First-principles data

compound; space group; system; functional; remark; result
GaSb; F-43m; Cu on Ga's site at the Ga core of the 30° Shockley partial, Burgers vector 1/6⟨112⟩, line along ⟨110⟩, glide plane (111), core structure: glide set, with its core atoms paired along the line, one defect per 17.3 Å of line; r²SCAN; this method missed its lab check in Si; "dislocation binding energy for a Fermi level 0.09 eV above the valence band maximum, positive if attractive 0.26 eV; dislocation binding energy for a Fermi level 0.36 eV above the valence band maximum, positive if attractive -0.06 eV"
aqueous-phase process [Ga(H2O)6]³⁺ + C6H6NO6³⁻ → [Ga(C6H6NO6)(H2O)2] + 4 H2O; -; ligand, in any protonation state: nitrilotriacetate; r2SCAN-D4/SMD//B3LYP-D4 with 12 explicit outer waters; "the same calculation in ωB97M-V/SMD missed its lab check; the method's mean absolute error on like measurements is 2.9 log units"; binding constant expressed as log10 K at 25 °C 26.6
Ti-O bond scission by aqueous HF2⁻ in Ti(OH)3-OSi(OH)3 (a model cluster for Ti silicate); -; explicit solvation by 3 further H2O, 1 mol dm⁻³ etchant, mechanism in which the metal first coordinates the new ligand; PBE0-D3(BJ)/SMD//B3LYP-D4; "this method missed its lab check; includes the metal's uptake of water; the metal may hold too few waters; forms with a further bridge, which can be much lower, were left out"; "ΔG(separated reactants → Int3, 25 °C) with the bond unbroken and a new metal-bound group other than H₂O -27.4 kJ/mol; G(TS4) − G(separated reactants) for Ti-O cleavage at 25 °C -23.5 kJ/mol; ΔG of the product complex vs. separated reactants (25 °C) -32.0 kJ/mol"
diamond cubic Si; Fd-3m; Al on Si's site next to Zn on Si's site, net spin 1 μB at charge 0 and 0 μB at charge -1; DD-r2SCAN; "depends on the cell's size; such values missed their lab check"; "emission linewidth at 0 K for electron capture by the 0 charge state 0.09 eV; FWHM at 0 K of the luminescence from hole capture by a centre of charge -1 0.05 eV"
Sn-doped GaAs (F-43m, 6.25% of As sites substituted, 1.4×10²¹ cm⁻³); -; neutral dopants in a periodic supercell, undoped r2SCAN lattice parameters, without SOC; LAK on r2SCAN geometries; not checked against measurements; "doping-induced shift of the lowest VBM-derived level -0.663 eV; VBM spectral weight (lowest split component) 20 %; doping-induced shift of the second-lowest VBM-derived level 0.387 eV; spectral weight (SW) of the second lowest of the levels split from the top of the valence band 78 %"
rhombohedral MoS2; -; potassium on the molybdenum site; DD-RSH-CAM; a charge may not be stable; lowest stable charge state -3 e
O-site vacancy in amorphous quaternary In–Ga–Zn–O, In:Ga:Zn = 2:1:1; -; mean value over the sites; HSE06 (relaxed in HSE06) + transition-state theory with r2SCAN prefactors; "a learned potential made the glass; not checked against measurements; leaves out hops that are too fast for the theory, which lowers the mean"; "order of magnitude (log10) of the per-second rate of the vacancy's lowest-barrier move at 250 °C, charge state +2 6.9; order of magnitude (log10) of the per-second rate of the vacancy's lowest-barrier move at 400 °C, charge state +2 8.2"
the aqueous cleavage of the In-O bond of In(OH)2(H2O)-OSi(OH)3 (a cluster model of a silicate of In) by HF; -; 3 further explicit waters, etchant at 1 mol/L, a path on which the metal first binds the new group; r2SCAN-D4/SMD//B3LYP-D4; "this method missed its lab check; includes the metal's uptake of water; the metal may hold too few waters; forms with a further bridge, which can be much lower, were left out"; Gibbs energy change ΔG for forming the prereaction complex from the separated reactants at 25 °C -62.6 kJ/mol
threefold-coordinated Si atom with one dangling bond and three Si neighbours, near the interface between Al2O3 and Si(001); -; 0.5 Å into the Si from interface 2, the lower (001) face of Si against Al2O3, total charge 0, reaction: Si-H → bare Si + H on a nearby anion; HSE06; "one path at one site in one model; this method missed its lab check"; "forward activation energy 1.91 eV; reverse energy barrier 0.85 eV; reaction energy 1.06 eV"
θ-CuAl2(001)/WC-type TaN(0001) coincidence interface with Al and Ta terminations respectively, Cu on an Al site; -; substituting for Al 3.6 Å from the interface plane, one antisite atom per 1.08 nm², matched at 3:15 surface cells, rotated by 15°, TaN strained by 0.1% and -3.7%; r²SCAN; "not checked against measurements; an idealized interface, with no sites tried inside the TaN"; segregation energy E_seg (zero: solute substituting in bulk CuAl2, negative: bound) -0.39 eV
clean TiC(100) surface; -; ordered monolayer of the carboxylic acid C13H26O2 (R-COOH → RCOO* + ½ H2, R = dodecyl), packing density 5.36 molecules/nm², 1 per supercell; rev-vdW-DF2; "this kind of calculation missed its lab check; such tilts were far too large"; chain tilt with respect to the substrate normal 24 deg
hafnon (HfO4Si); -; nickel on the hafnium site, charge -1, spin 3/2, about Cs symmetry, nucleus: Hf with 8 O at 2.10 to 2.29 Å, 3.5 Å from the atom with the most spin, mean of 2 alike; PBEsol on HSE06 geometries; "hardly checked against measurements for such a metal; the isotropic part lacks core polarization"; "Hf-177 isotropic HFCC -2.28 MHz; axial part (A∥ − A_iso)/2 of the ¹⁷⁷Hf hyperfine tensor 0.15 MHz"
chd adsorbed on Rh(111) precovered with 2.5 Me-amd per nm²; -; 1.57 nm² cell, Me-amd: N,N'-dimethylacetamidinate, chd: 1,3-cyclohexadiene; r2SCAN+rVV10//rev-vdW-DF2; "the same calculation in rev-vdW-DF2 missed its lab check on clean surfaces; the slab's lower magnetic state isn't used"; adsorption energy E_ads (negative = bound) -2.25 eV
α-cristobalite SiO2(101) with 4.9 single silanols per nm²; -; "band of the Hf-C stretch of CH bonded to two C and Hf (mixed with the skeletal bend at CH bonded to two C and Hf; 2 modes per cell) at the reacting site after the step O-H* + HfCp2Me2 → O-Hf(C5H5)2Me* + CH4, 1.6 nm² cell"; rev-vdW-DF2; "such values missed their lab check in r2SCAN+rVV10; the product may have lower forms; less sure, as it couples to atoms that were held"; intensity-weighted mean harmonic frequency 292 cm-1
In-N bond breaking by HF(aq) in InN modeled as an InF2(H2O)-NHIn(OH)2(H2O) cluster; -; explicit solvation by 3 further H2O, 1 mol dm⁻³ etchant, mechanism in which the metal first coordinates the new ligand; ωB97M-V/C-PCM//B3LYP-D4; "this method missed its lab check; includes the metal's uptake of water; the metal may hold too few waters; forms with a further bridge, which can be much lower, were left out"; "Gibbs energy change ΔG for forming the prereaction complex from the separated reactants at 25 °C -90.6 kJ/mol; ΔG_TS1 relative to the sum of the isolated reactants (In–F bond making, T = 25 °C) -70.4 kJ/mol; G_rel of the intermediate after coordination of a new non-water ligand to the metal and before bond cleavage (25 °C, reference: separated reactants) -107.8 kJ/mol; Gibbs free energy of TS2 (In–N bond cleavage with 2 H transfers) relative to the separated reactants at 25 °C -27.7 kJ/mol; ΔG of the product complex vs. separated reactants (25 °C) -119.4 kJ/mol"
rutile TiO2; P42/mnm; Ir on Ti's site, net spin 3 μB at charge +2 and 2 μB at charge +1; r²SCAN; "depends on the cell's size; such values missed their lab check"; "reorganisation energy λ for q = +2, starting at the q = +1 equilibrium geometry 0.69 eV; S (q = +2, from the q = +1 geometry) 11; effective vibrational quantum ħΩ at charge +2 along the generalized coordinate Q between charge states +2 and +1 49 meV; reorganisation energy λ for q = +1, starting at the q = +2 equilibrium geometry 0.73 eV; S (q = +1, from the q = +2 geometry) 12; effective vibrational quantum ħΩ at charge +1 along the generalized coordinate Q between charge states +2 and +1 49 meV"
monoclinic Ga2O3; -; chlorine–magnesium defect pair (Cl_O–Mg_Ga), global-minimum configuration found for each charge state; DD-r2SCAN; "the supercell may bias an open shell's anisotropy; not checked against measurements"; "lowest principal value of the elastic dipole tensor for q = +1, E_F = E_VBM (positive = expansive) 13.5 eV; intermediate principal value of the elastic dipole tensor (positive = expansive) for charge state +1, Fermi level at the VBM 16.0 eV; maximum eigenvalue of the elastic dipole tensor P_ij for q = +1 and E_F = E_VBM (positive = expansive) 21.8 eV"
AlRh; Pm-3m, no. 221; K impurity, element-rich limits at μ_i = μ_i(pure element) or where a vacancy formation energy reaches zero, other compounds neglected; r²SCAN; "this method missed its lab check; may not be converged with the cell's size; this route is in doubt"; "equilibrium E_a for Rh-vacancy-assisted diffusion from the ground-state site, Rh-rich 8.41 eV; Q (V_Rh mechanism, equilibrium, Al-rich, from the most stable site) 3.09 eV"
amorphous gallium-zinc oxide (1:1 Ga:Zn); -; "O atom (bonded to 1 Ga and 2 Zn; to 2 Ga and 2 Zn without the defect; 2.97 Å from the defect) at an O vacancy (charge 0; the missing O was bonded to 2 Ga and 1 Zn; nearest metals Zn at 1.5 Å, Ga at 1.6 Å, Ga at 2.5 Å, Zn at 3.0 Å and Ga at 3.3 Å)"; r²SCAN; "not checked against measurements; a learned potential made the glass; with the core hole its sign may differ"; "initial-state oxygen 1s core-electron binding energy minus its mean value in the film without defects -0.16 eV; O 1s binding energy shift without final-state effects, relative to the same atom in the absence of the defect -0.13 eV"
amorphous In-Ga-Zn-O (In:Ga:Zn = 1:1:2); -; "O atom (bonded to 2 In and 1 Ga; 3.06 Å from the defect) at interstitial H (charge -1; as H on metal; nearest metals Zn at 1.7 Å, In at 2.0 Å, In at 2.8 Å, Zn at 3.1 Å and Ga at 3.4 Å)"; r²SCAN; "not checked against measurements; a learned potential made the glass; usually not the lowest form at this charge; without the cell's charged background, about 0.2 eV higher per unit of positive charge; with the core hole its sign may differ"; "initial-state oxygen 1s core-electron binding energy minus its mean value in the film without defects -0.18 eV; O 1s binding energy shift without final-state effects, relative to the same atom in the absence of the defect -0.24 eV"
V-doped 2H-MoTe2 (P63/mmc) with 4.17% of Mo sites substituted (5.4×10²⁰ cm⁻³); -; layered bulk, periodic dopants (q = 0), undoped r2SCAN+rVV10 cell, w/o SOC; r2SCAN on r2SCAN+rVV10 geometries; not checked against measurements; p/N_A 1
surface step H2* → 2 H* over mixed Al/Ir-terminated IrAl(110) carrying 2.9 N(CH3)2 per nm²; -; A = 1.02 nm²; rev-vdW-DF2; the saddle is mainly another motion than the bond's breaking; "TS bond distance of the cleaving H–H bond 0.78 Å; rigid-slab imaginary frequency at the first-order saddle point, given as a positive number 530 cm-1; transition-state net Bader charge of the adsorbate -0.02 e; ZPVE correction to the forward barrier height -0.01 eV"
Al2O3 on InGa3Zn2O8 (both amorphous); -; "In atom (bonded to 5 O at 2.00 to 2.23 Å; 2.8 Å from the defect's centre; 1.6 Å into the amorphous InGa3Zn2O8 from the interface) at an O vacancy with added 2 H (charge +4; 0.4 Å into the amorphous Al2O3 from the interface) in a stack"; HSE06; "one small model of the interface; includes a wider rearrangement of the stack; an unsure alignment; the passivant doesn't stay bonded at the defect"; ground-state intrinsic atomic orbital charge q_IAO of In 1.26 e
bare C54-phase TiSi2(001); -; Si atom (bonded to 3 H and Cl, and to Ti of the surface) of intact adsorbed SiH3Cl, adsorption density 0.64 nm⁻²; r2SCAN ΔSCF on r2SCAN+rVV10 geometries; "not checked against measurements; the thin slab distorts; the surface is metastable, as it has a lower form; at best metastable, as a reacted form is lower"; "vacuum-referenced Si 2p3/2 BE shift (adsorbate-free substrate's work function added) from the gas-phase SiH3Cl value for Si with bonds to 3 H and Cl -3.84 eV; initial-state part of the Si 2p3/2 shift (relative to Si bonded to 3 H and Cl in gaseous SiH3Cl, after adding the adsorbate-free surface's work function) -0.44 eV; final-state (screening) part of the Si 2p3/2 shift (relative to Si bonded to 3 H and Cl in gaseous SiH3Cl, after adding the adsorbate-free surface's work function) -3.40 eV"